Calculated properties

| Compound | System | Theory | Remark | ¹⁷O quadrupolar coupling constant C_Q [MHz] | Asymmetry parameter of the nuclear quadrupole interaction |
|---|---|---|---|---|---|
| reduced-density amorphous InGaZnO₄ (ρ = 4.75 g cm⁻³) | O atom (bonded to 2 In, 1 Ga and 1 Zn; 3.16 Å from the defect) at an O vacancy holding one H (charge -1; as H on metal; the missing O was bonded to 2 In and 1 Zn; nearest metals Zn at 1.8 Å, In at 2.3 Å, In at 2.3 Å, Ga at 3.2 Å and Ga at 3.7 Å) | DFT (r2SCAN) | such values missed their lab check; a learned potential made the glass; metals trap two of the electrons, and in HSE06 such forms are almost never as stable as charge +1 | -1.94 | 0.23 |